Crystal  Symmetry  System  Method  net magnetic moment μ [μB per atom]
BaFe2OS2  Pmmn  (100) surface, 7.7 Å film  PBEsol  1.14
LaMnCoGe  R3m  -  r2SCAN  0.76